DFT results

Hf3 Ni1 S6 [P31m], scandium at the hafnium position by the study of a defect (r²SCAN, against HSE06's band edges) -> E_form (mid-gap Fermi level, growth conditions favoring the defect) 0.40 eV
Al1 As1 O4 [P2/c], zirconium at the aluminum position by the study of a defect (r²SCAN+rVV10, against HSE06's band edges, with one trapped carrier's self-interaction removed) -> E_form (mid-gap Fermi level, growth conditions favoring the defect) 1.48 eV
Ca3 Cd1 O4 [Pm-3m], sodium at the calcium position by the study of a defect (r²SCAN, against HSE06's band edges) -> E_form (mid-gap Fermi level, growth conditions favoring the defect) -0.20 eV
chalcopyrite BeSiAs2, hydrogen interstitial by the study of a defect (r²SCAN, against HSE06's band edges) -> E_form (mid-gap Fermi level, growth conditions favoring the defect) 2.18 eV